At the GGA-PBEsol level, Si2Ge3C (Imm2) shows a lowest optical-branch frequency at the BZ center (negative for an imaginary mode) of 88.73 cm-1.
At the HSEsol level, MoAl (P4/mmm) shows a lowest optical-branch frequency at the BZ center (negative for an imaginary mode) of 202.7 cm-1.
At the r²SCAN level, Cd4TaNbN6 (C2) shows a lowest optical-branch frequency at the BZ center (negative for an imaginary mode) of 45.50 cm-1.
According to GGA-PBEsol, Pd4AuSn (C2/m) (+0.75% uniaxial strain along [001]) has a lowest optical-branch frequency at the BZ center (negative for an imaginary mode) of 98.35 cm-1.
At the GFN1-xTB (tight binding) level, silicon carbide (P42/mnm) shows a lowest optical-branch frequency at the BZ center (negative for an imaginary mode) of 137.3 cm-1.
According to PET-OMAD-S (machine-learned potential), Sc3Sb2S (Immm) has a lowest optical-branch frequency at the BZ center (negative for an imaginary mode) of 56.88 cm-1.
According to GGA-PBEsol, Ta2GaC (R3m) has a lowest optical-branch frequency at the BZ center (negative for an imaginary mode) of 110.7 cm-1, a phonon contribution to the basal-plane electrical resistivity at 300 K of 11.69 μΩ·cm, a c-axis resistivity due to electron-phonon scattering at 300 K of 62.37 μΩ·cm, a λe-ph of 0.385 and an electron mean free path (EMFP) at 300 K of 8.545 nm.
At the r²SCAN level, Au2GeO3 (Cc) shows a lowest optical-branch frequency at the BZ center (negative for an imaginary mode) of 43.62 cm-1.
At the r²SCAN level, Mg2Cd4TeSSe4 (C2/m) (-2.25% biaxial strain in the (001) plane) shows a lowest optical-branch frequency at the BZ center (negative for an imaginary mode) of 32.60 cm-1.
According to PET-MAD-S 1.6 (machine-learned potential), LiCu2BiS4 (I-42m) has a lowest optical-branch frequency at the BZ center (negative for an imaginary mode) of 73.63 cm-1.
According to r²SCAN+rVV10, WNbS2Se2 (R3m) has a lowest optical-branch frequency at the BZ center (negative for an imaginary mode) of 24.38 cm-1.
At the HSE06+D3 level, MgY2Te4 (R-3m) (on the lattice of MgBi2Te4) shows a lowest optical-branch frequency at the BZ center (negative for an imaginary mode) of 31.50 cm-1.